First-principles data

At the r2SCAN level, In6Mg5Sn [Immm, No. 71] shows an ε′(633 nm) of -37 and an ε2 at 633 nm of 21.

According to r2SCAN, Mn2NbTi [P4/mmm, No. 123] has an ε′(633 nm) of 17 and an ε2 at 633 nm of 29.